Simulation summary

Formula & System & Theory & Remark & Result \\
\hline
amorphous Si3N4 with surface densities of 4.3 NH2 and 4.3 NH per nm² & reaction [C5H9O2]* + HfCl4 → Cl* + [C5H9O2]HfCl3 at a full inhibitor layer of pivalic acid (bound by tBuCOOH + NH2* → C5H9O2* + NH3; 3.4 per nm²), surface cell area 1.16 nm² & optB88-vdW//r²SCAN+rVV10 & not checked against measurements; from a constrained structure, not a true saddle; its edge-sharing tetrahedra may be unusually reactive; one patch of a glass that a learned potential made; the slab has a lower form & transition-state energy (relative to the separated reactants) 3.26 eV; activation barrier (from the adsorbed state) 3.77 eV \\
clean (0001) surface of ruthenium & reaction Ru(cymene)(chd) → C16H21Ru* + H* (by C-H scission; Ru(cymene)(chd) = (1,3-cyclohexadiene)(p-cymene)ruthenium) at a full inhibitor layer of acetic acid (bound by AcOH → C2H3O2* + ½ H2; 7.6 per nm²), less one molecule per cell,, surface cell area 1.57 nm² & optB88-vdW//r²SCAN+rVV10 & not checked against measurements & transition-state energy (relative to the separated reactants) 1.17 eV; activation barrier (from the adsorbed state) 1.90 eV; shift of the transition-state energy by the inhibitor (inhibited less uninhibited surface, each at its best site) 2.91 eV; reaction energy (from the separated reactants to the adsorbed products) 0.80 eV \\
bare W(110) & reaction HfCp(NMe2)3 → Hf(C5H5)(NMe2)2* + NMe2* (HfCp(NMe2)3 = (cyclopentadienyl)tris(dimethylamido)hafnium) at a full inhibitor layer of trimethoxy(phenyl)silane (bound by SiPh(OMe)3 → SiC9H13O3* + ½ H2; 1.3 per nm²), 1.48 nm² cell & r²SCAN+rVV10 & not checked against measurements; from a constrained structure, not a true saddle & transition-state energy (relative to the separated reactants) 2.42 eV; activation barrier (from the adsorbed state) 3.60 eV; shift of the transition-state energy by the inhibitor (inhibited less uninhibited surface, each at its best site) 5.39 eV \\
amorphous SiO2 surface with an OH density of 4.1 nm⁻² & reaction O-[C5H15N2Si]* + MoO2Cl2 → O-MoOCl2(O[C5H15N2Si])* at a full inhibitor layer of tris(dimethylamino)(methyl)silane (bound by SiMe(NMe2)3 + H* → SiC5H15N2* + C2H7N; 1.4 per nm²), less one molecule per cell,, surface cell area 1.45 nm² & rev-vdW-DF2//r²SCAN+rVV10 & not checked against measurements; one patch of a glass that a learned potential made; the slab has a lower form & transition-state energy (relative to the separated reactants) 1.48 eV; activation barrier (from the adsorbed state) 2.15 eV; reaction energy (from the separated reactants to the adsorbed products) -0.03 eV \\
amorphous HfO2 surface with an OH density of 6.7 nm⁻² & reaction [C6H13S]* + Hf(NMe2)4 → NMe2* + [C6H13S]Hf(NMe2)3 (Hf(NMe2)4 = tetrakis(dimethylamido)hafnium) at a full inhibitor layer of hexanethiol (bound by HexSH + OH* → C6H13S* + H2O; 4.2 per nm²), surface cell area 1.19 nm² & ωB97M-V//r²SCAN+rVV10 & not checked against measurements; from a constrained structure, not a true saddle; one patch of a glass that a learned potential made; the constraint may raise the top; the products lie above the transition state & transition-state energy (relative to the separated reactants) 0.95 eV \\
clean (111) surface of copper & reaction MoCl5 → MoCl5* (between the inhibitors) at a full inhibitor layer of butanethiol (bound by BuSH → C4H9S* + ½ H2; 6.1 per nm²), less one molecule per cell,, surface cell area 1.48 nm² & rev-vdW-DF2//r²SCAN+rVV10 & not checked against measurements; the top may be a constrained point on the way into the layer & transition-state energy (relative to the separated reactants) -0.79 eV \\
Cu2O(100) with 5.6 bridging OH per nm² (a model of copper's native oxide) & reaction O-H* + WCl5 → O-WCl4* + HCl, 1.43 nm² cell & optB88-vdW//r²SCAN+rVV10 & r2SCAN+rVV10 missed its lab check on barriers & transition-state energy (relative to the separated reactants) -1.37 eV \\
a-HfAl2O5 & reaction Al-O + H2O → Al-OH + H-O of one molecule with one Al-O bond, one scissile bond (1.71 Å, chosen for a low TS), attacked Al center bound to 4 O, leaving-group O to 2 Al and 1 Hf at 123° and 128° to the scissile bond & rev-vdW-DF2 on r²SCAN+rVV10 geometries & barely checked against measurements; a learned potential made the glass; other bonds change too; probably about 0.2 eV too low, to judge by coupled cluster on molecules; the search is unsure in glasses with a metal; the attacked bond doesn't fully break & transition-state energy (relative to the free gas and the empty glass) 0.22 eV; activation barrier (from the molecule's lowest state beside the bond) 0.53 eV \\
clean (110) surface of molybdenum & reaction AlEt3 → AlEt2* + Et* (AlEt3 = triethylaluminium) at a full inhibitor layer of (dimethylamino)trimethylsilane (bound by SiMe3(NMe2) → SiC5H14N* + ½ H2; 2.0 per nm²), less one molecule per cell,, surface cell area 1.54 nm² & rev-vdW-DF2//r²SCAN+rVV10 & not checked against measurements & transition-state energy (relative to the separated reactants) -1.99 eV; activation barrier (from the adsorbed state) 0.27 eV; shift of the transition-state energy by the inhibitor (inhibited less uninhibited surface, each at its best site) 0.17 eV; reaction energy (from the separated reactants to the adsorbed products) -2.63 eV \\
amorphous Al2O3 with 7.2 OH per nm² & reaction O-H* + Ru(tmm)(CO)3 → O-Ru(CO)3(tmm·H)* (Ru(tmm)(CO)3 = tricarbonyl(trimethylenemethane)ruthenium) at a full inhibitor layer of ethanol (bound by EtOH + OH* → C2H5O* + H2O; 5.4 per nm²), 1.11 nm² cell & HSE06-D3(BJ)//r²SCAN+rVV10 & not checked against measurements; from a constrained structure, not a true saddle; one patch of a glass that a learned potential made; the slab has a lower form & transition-state energy (relative to the separated reactants) 4.24 eV; activation barrier (from the adsorbed state) 4.79 eV; shift of the transition-state energy by the inhibitor (inhibited less uninhibited surface, each at its best site) 3.59 eV \\
amorphous TiO2 surface with an OH density of 4.1 nm⁻² & reaction O-[C3H9Si]* + MoCl5 → O-MoCl4* + [C3H9Si]Cl at a full inhibitor layer of (dimethylamino)trimethylsilane (bound by SiMe3(NMe2) + H* → SiC3H9* + C2H7N; 3.4 per nm²), surface cell area 1.46 nm² & rev-vdW-DF2//r²SCAN+rVV10 & not checked against measurements; a surface atom is drawn up, over an unknown barrier; an unconfirmed saddle; one patch of a glass that a learned potential made; other bonds change too & transition-state energy (relative to the separated reactants) 0.43 eV; activation barrier (from the adsorbed state) 0.93 eV \\
wz-CoO(0001) with 5.7 bridging OH nm⁻², as a model of the native oxide on cobalt & reaction Ru(tmm)(CO)3 → Ru(tmm)(CO)2* + CO (Ru(tmm)(CO)3 = tricarbonyl(trimethylenemethane)ruthenium) at a full inhibitor layer of acetic acid (bound by AcOH + OH* → C2H3O2* + H2O; 5.7 per nm²), less one molecule per cell,, surface cell area 1.40 nm² & optB88-vdW//r²SCAN+rVV10 & not checked against measurements; this method nearly closes the oxide's gap & transition-state energy (relative to the separated reactants) 1.25 eV; activation barrier (from the adsorbed state) 2.12 eV; shift of the transition-state energy by the inhibitor (inhibited less uninhibited surface, each at its best site) 0.62 eV; reaction energy (from the separated reactants to the adsorbed products) 1.06 eV; reaction energy (from the separated reactants to the separated products) 1.09 eV \\
a-SiC:H (42 at.% H, Si40C44H60) & reaction Si-C + HF → Si-F + H-C of one molecule with one Si-C bond, one 1.9 Å bond, chosen for its low-lying saddle point, between the attacked Si (bonded to 4 C) and the leaving C (bonded to 4 Si, at 86°, 121° and 122° to the bond) & rev-vdW-DF2 on r²SCAN+rVV10 geometries & barely checked against measurements; the glass is a bond-switching model; probably about 0.2 eV too low, to judge by coupled cluster on molecules & transition-state energy (relative to the free gas and the empty glass) 0.54 eV; activation barrier (from the molecule's lowest state beside the bond) 0.89 eV \\
hydroxylated m-ZrO2(-111) surface (4.5 bridging OH/nm²) & reaction O-H* + Ru(EtCp)2 → O-Ru(EtCp)* + EtCpH (Ru(EtCp)2 = bis(ethylcyclopentadienyl)ruthenium) at a full inhibitor layer of bis(dimethylamino)dimethylsilane (bound by SiMe2(NMe2)2 + H* → SiC4H12N* + C2H7N; 2.3 per nm²), less one molecule per cell,, surface cell area 1.33 nm² & optB88-vdW//r²SCAN+rVV10 & not checked against measurements & transition-state energy (relative to the separated reactants) 1.20 eV; activation barrier (from the adsorbed state) 2.60 eV; shift of the transition-state energy by the inhibitor (inhibited less uninhibited surface, each at its best site) 0.67 eV; reaction energy (from the separated reactants to the adsorbed products) 0.28 eV; reaction energy (from the separated reactants to the separated products) 0.58 eV \\
bare TiN(100) surface & reaction Ru(EtCp)(dmpd) → Ru(EtCp)* + dmpd* (Ru(EtCp)(dmpd) = (2,4-dimethylpentadienyl)(ethylcyclopentadienyl)ruthenium) at a full inhibitor layer of acetylacetone (enol) (bound by Hacac → C5H7O2* + ½ H2; 3.4 per nm²), surface cell area 1.78 nm² & optB88-vdW//r²SCAN+rVV10 & not checked against measurements; a surface atom is drawn up, over an unknown barrier; from a constrained structure, not a true saddle; its electronic state is in doubt & transition-state energy (relative to the separated reactants) 6.17 eV; activation barrier (from the adsorbed state) 6.92 eV; shift of the transition-state energy by the inhibitor (inhibited less uninhibited surface, each at its best site) 6.18 eV \\